{"compound": "SiO₂ on Si₀.₇₅Ge₀.₂₅(110) coherently strained to Si", "system": "Si dangling bond (backed by three Si, a centre of the Pb family) near the interface, 0.9 Å into the Si0.75Ge0.25 from interface 1, total charge 0, reaction: Si• + H2S → Si-SH + H", "method": "RPBE + transition-state theory with a kT/h prefactor", "remark": "one path at one site in one model; the bonds that change differ from those named; the released atom ends up bonded, not free; the products have a lower arrangement; not checked against measurements", "log10 of the reverse-reaction rate per second with zero-point vibrational energy correction, 125 °C": 9.9, "log10 of the reverse-reaction rate per second with zero-point vibrational energy correction, 400 °C": 11.3}